Simulation summary

compound	symmetry	case	method	result
SnCd4Se4Te	R3m	-	HSE06	density of states within about 0.2 eV of the Fermi energy 0.112 states/eV per atom
MgNi2B2	I4/mmm	-	r²SCAN+rVV10	density of states within about 0.2 eV of the Fermi energy 0.510 states/eV per atom
Y2PtP	Amm2	-	r²SCAN	density of states within about 0.2 eV of the Fermi energy 0.393 states/eV per atom; avg. Fermi velocity vF 4.619 10⁵ m/s; ħω_p (directional average) 3.518 eV; ρ0λ averaged over transport directions 22.42 10⁻¹⁶ Ω m²
Ti3TaSn2	P-3m1	-	r²SCAN	density of states within about 0.2 eV of the Fermi energy 0.693 states/eV per atom; ħω_p (directional average) 2.595 eV; Drude plasma frequency for light polarized in the basal plane 2.285 eV; Drude ħω_p (c-axis component) 3.125 eV; ρ0λ averaged over transport directions 20.14 10⁻¹⁶ Ω m²; ρλ perpendicular to the c-axis 25.85 10⁻¹⁶ Ω m²
CrB-type YGe	-	-	MS-B86bl	density of states within about 0.2 eV of the Fermi energy 0.480 states/eV per atom; avg. Fermi velocity vF 4.788 10⁵ m/s
BaNiSn3	I4mm	+2% biaxial strain in the (001) plane, other dimensions held	SG4	density of states within about 0.2 eV of the Fermi energy 0.392 states/eV per atom; strain energy Es 9.044 meV per atom; half-trace of the in-plane stress tensor (compression negative) 2.803 GPa
hafnium indium carbide	R3m	-	r²SCAN+rVV10	density of states within about 0.2 eV of the Fermi energy 0.227 states/eV per atom; avg. Fermi velocity vF 6.657 10⁵ m/s
Ir5GaAl4	P4/mmm	-	PBEsol	density of states within about 0.2 eV of the Fermi energy 0.354 states/eV per atom; modulus of rigidity (Hill average) 95.14 GPa; polycrystalline Young's modulus (Hill) 252.8 GPa; single-crystal elastic constant C11 329.3 GPa; single-crystal elastic constant C12 211.0 GPa; single-crystal elastic constant C13 195.1 GPa
ZrVMo	P3m1	on the lattice of ZrNbMo	PBEsol	density of states within about 0.2 eV of the Fermi energy 1.339 states/eV per atom; avg. Fermi velocity vF 2.755 10⁵ m/s; ħω_p (directional average) 4.520 eV; Drude plasma frequency for light polarized in the basal plane 4.060 eV; Drude ħω_p (c-axis component) 5.321 eV; ρ0λ averaged over transport directions 8.438 10⁻¹⁶ Ω m²
AgCu	Pm-3m	on the lattice of PdCu	PBEsol+SOC	density of states within about 0.2 eV of the Fermi energy 0.270 states/eV per atom; avg. Fermi velocity vF 12.92 10⁵ m/s
Ti6InGa	P-6m2	-	HSE06	density of states within about 0.2 eV of the Fermi energy 0.383 states/eV per atom
TiIrRhPt	Pmmm	+3% uniaxial strain along [100]	PBEsol	density of states within about 0.2 eV of the Fermi energy 0.529 states/eV per atom; avg. Fermi velocity vF 5.021 10⁵ m/s; strain energy Es 12.50 meV per atom; uniaxial stress (tension positive) 9.240 GPa